Formula  Symmetry  System  Method  Remark  Result
Zn2HfPbO6  R3  -  revPBE  doubtful  hole mass (harmonic mean over directions) 3.186 m_e
ScGa2AlO6  Cm  biaxially strained by +4.5% in the (001) plane  DFT (LDA)  -  mean in-plane stress, positive in tension 14.19 GPa
NiSi  Pmmn  -3% uniaxial deformation along [001]  MS2  -  density of states within about 0.2 eV of the Fermi level 0.252 states/eV per atom; mean Fermi velocity 6.072 10⁵ m/s; energy relative to the unstrained cell 14.02 meV/atom; uniaxial stress, positive in tension -14.00 GPa
LaSi2NbO8  I-4m2  on the lattice of YSi2NbO8  DFT (PBE)  doubtful  hole mass (harmonic mean over directions) 1.144 m_e